Computed values

Task: estimate the r2SCAN+rVV10 result for C3I3P3 (space group R-3c) (at 3 GPa).
Answer: directional harmonic mean hole mass ⟨1/m_h*⟩⁻¹ 0.982 m_0

Q: What does PBEsol give for TlC4O2F2 (space group P-1) (-0.75% uniaxial strain along [010]) (remark: doubtful)?
A: The directional harmonic mean hole mass ⟨1/m_h*⟩⁻¹ is 2.873 m_0.